Computed values

NiGeO3 (R-3), ion: Cu, by: interstitial, directions: 1 by a search for hops corrected in HSE06 (with a learned potential, which alone relaxed some or all structures) => HSE06 migration barrier of interstitial Cu along the lowest-energy path 1.39 eV
Ba13Au14Bi14 intermetallic (P-3, trigonal) by DFT-r2SCAN => bulk modulus B0 42 GPa